{"formula": "NbPbO3", "sg": "Pm-3m", "xc": "OFR2", "D(E) averaged from about 0.4 eV below to about 0.4 eV above EF [states/eV per atom]": 0.404}
{"formula": "ordered Ga0.875Al0.125P0.75As0.25", "sg": "Cmm2", "case": "substitutional silicon on the arsenic site, substitution level 1/4", "xc": "DFT (r2SCAN)", "remark": "doubtful", "total spin moment ms of the cell [Bohr magnetons]": 0.333, "largest local magnetic moment (spin contribution) [Bohr magnetons]": 0.077}
{"formula": "CuC3NH4I", "case": "neutral hydrogen vacancy (site 4 of 4) in a sheet, 40-atom host supercell", "xc": "DFT (PBEsol)", "remark": "doubtful", "VBM depth below vacuum [eV]": 4.5}
{"formula": "Ba2SnSiGe2", "sg": "Pc", "xc": "vdW-DF2", "remark": "doubtful: it includes the strain energy of another functional's geometry", "alloy formation enthalpy from the P2/c parent compounds BaSiGe and BaSnGe [meV per atom]": 7.365}
{"formula": "ilmenite NiTiO3", "sg": "R-3", "case": "Ta substituting for Ni, 1 in 8", "xc": "BEEF-vdW", "remark": "not the ground state", "total spin moment ms of the cell [Bohr magnetons]": 11, "largest local magnetic moment (spin contribution) [Bohr magnetons]": 1.404}
{"formula": "AlCu2Hf", "sg": "P6_3/mmc", "case": "neutral copper self-interstitial, 32-atom host supercell", "xc": "DFT (r2SCAN)", "displacement d_max of the most displaced host atom [angstrom]": 0.414}
{"formula": "Mo3Ta3Hf2C8", "sg": "P1", "case": "neutral molybdenum vacancy (site 1 of 3), supercell size: 32 atoms, reference: pure elements", "xc": "PET-MAD-S 1.6 (machine-learned potential)", "defect formation enthalpy ΔHf [eV]": 2.9}
{"formula": "MgI2", "sg": "R-3m", "case": "atomically thin sheet, 3-layer slab", "xc": "HISS", "calculated smallest direct gap [eV]": 5.430}
{"formula": "ZnAg2La", "sg": "R-3m", "xc": "EV93", "calculated band gap [eV]": 0.0}
{"formula": "CuNi2Hf", "sg": "I4/mmm", "case": "(100) surface plane, thickness t = 7.5 Å", "xc": "DFT (PBEsol)", "surface energy σ [J/m2]": 2.4}
{"formula": "CrN", "sg": "I4/m", "case": "(101) surface, 8.5 Å film", "xc": "DFT (PBEsol)", "net magnetization [Bohr magnetons per atom]": 0.4}
{"formula": "Bi2Sb2Te3", "sg": "R-3m", "xc": "rSCAN", "remark": "doubtful: it includes the strain energy of another functional's geometry", "ΔEf [eV per atom]": -0.1}
{"formula": "TiCdInCl6", "sg": "P312", "case": "neutral indium self-interstitial, supercell size: 27 atoms, reference: pure elements", "xc": "PET-OMat-S (machine-learned potential)", "defect formation enthalpy ΔHf [eV]": 0.7}
{"formula": "Rh2Lu Laves phase", "case": "neutral lutetium vacancy, supercell of 24 atoms, under lutetium-rich conditions", "xc": "DFT (PBEsol)", "defect formation enthalpy ΔHf [eV]": 3.5}
{"formula": "half-Heusler NiZrGe", "sg": "F-43m", "xc": "DFT (r2SCAN)", "G_Hill [GPa]": 88.13, "isotropic Young's modulus in the Voigt–Reuss–Hill (VRH) scheme [GPa]": 220.9, "elastic stiffness coefficient c11 [GPa]": 268.6, "elastic stiffness coefficient c12 [GPa]": 89.76, "elastic stiffness coefficient c44 [GPa]": 87.28, "VRH Poisson's ratio": 0.254}
{"formula": "AlFeLa2O6", "sg": "C2/m", "xc": "r²SCAN+rVV10", "remark": "not the ground state", "calculated largest energy gap near the Fermi level [eV]": 1.585, "calculated E_LUMO − E_HOMO [eV]": 1.585}
{"formula": "CsO4Br", "sg": "I4_1/amd", "case": "(001) surface plane, thickness t = 11.1 Å", "xc": "DFT (PBEsol)", "surface energy σ [J/m2]": 0.1}
{"formula": "NiTeO4", "sg": "Imma", "case": "neutral lithium interstitial, supercell size: 24 atoms, reference: pure elements", "xc": "DFT (PBEsol)", "remark": "not the ground state", "defect formation enthalpy ΔHf [eV]": -3.0}
{"formula": "ScSiSe3", "case": "sheet", "xc": "DFT-LDA", "VBM depth below vacuum [eV]": 6.4}
{"formula": "Cu2CdSnSSe3", "sg": "Cm", "xc": "PET-OMAD-S+D3(BJ) (machine-learned potential)", "volume [Å³/atom]": 22}
{"formula": "ZrGe2O6", "sg": "P-31m", "case": "(10-10) surface, 12.7 Å film", "xc": "hybrid DFT (HSE06)", "calculated band gap [eV]": 4.6}
{"formula": "ordered SrBa1.5Ca0.5NSb", "sg": "Fmmm", "xc": "DFT (r2SCAN)", "ΔEf [eV per atom]": -1.1}
{"formula": "PuRh3", "sg": "R-3m", "xc": "DFT (r2SCAN)", "remark": "doubtful: a missing or small moment may come from starting with too little spin, or none", "D(E) averaged from about 0.4 eV below to about 0.4 eV above EF [states/eV per atom]": 2.435}
{"formula": "PbSnBe2PAs3", "sg": "P1", "xc": "MACE-MPA-0 (machine-learned potential)", "ΔEf [eV per atom]": -0.1}
{"formula": "CuSbSe", "sg": "Pnma", "xc": "DFT-LDA", "calculated E_LUMO − E_HOMO [eV]": 0.000}
{"formula": "NiCo2VSi5", "sg": "P3m1", "case": "substitutional indium on the silicon site (site 1 of 5), substitution level 1/20", "xc": "hybrid DFT (HSE06)", "D(E) averaged from about 0.4 eV below to about 0.4 eV above EF [states/eV per atom]": 0.202}
{"formula": "Zn2Ni3W", "sg": "P4/mmm", "case": "(101) surface plane, thickness t = 7.7 Å", "xc": "DFT (PBEsol)", "D(E) averaged from about 0.2 eV below to about 0.2 eV above EF [states/eV per atom]": 0.616}
{"formula": "Si7C4Ge3", "sg": "R3", "xc": "DFT (PBEsol)", "bulk modulus B0 [GPa]": 135}
{"formula": "ordered Zr3Sn0.5Ge0.5Si", "sg": "Amm2", "xc": "DFT (PBEsol)", "D(E) averaged from about 0.4 eV below to about 0.4 eV above EF [states/eV per atom]": 0.721, "alloy formation enthalpy from the Cmmm parent compounds Zr3GeSi and Zr3SnSi [meV per atom]": 5.860}
{"formula": "Ti2CoGa3", "sg": "P63/mmc", "xc": "hybrid DFT (HSE06)", "D(E) averaged from about 0.4 eV below to about 0.4 eV above EF [states/eV per atom]": 0.290, "spin polarisation near the Fermi level [%]": -4.10, "largest local magnetic moment (spin contribution) [Bohr magnetons]": 1.624}
{"formula": "Ni3Sn-type InTi3", "case": "substitutional copper on the indium site, 16.7% Cu-doped", "xc": "DFT (r2SCAN)", "lattice constant a [angstrom]": 5.845, "lattice parameter c [angstrom]": 4.761, "⟨d⟩ from the doped site to its 12 NNs [angstrom]": 2.869, "change in cell volume per atom [%]": -2.059}
{"formula": "Pt3S2Se2Te2", "sg": "Cm", "case": "(010) surface plane, thickness t = 3.8 Å", "xc": "hybrid DFT (HSE06)", "calculated smallest direct gap [eV]": 1.549}